crystal, symmetry, case, theory, result
Ce2N2Se, P-3m1, -2% biaxial strain in the (0001) plane, HSE06, cell volume per atom 17.8 Å³/atom
Sc2In2S, R-3m, -1.5% uniaxial strain along [11-20], PET-MAD-S 1.6 (machine-learned potential), lowest optical phonon frequency at Γ (imaginary shown as negative) 46.67 cm-1